First-principles data

| compound | symmetry | functional | average DOS within approximately ±0.2 eV of the Fermi level [states/eV per atom] | average Fermi velocity [10⁵ m/s] |
|---|---|---|---|---|
| cubic NbW₂Mo | Fm3̄m, cubic | r2SCAN+SOC | 0.384 | 7.704 |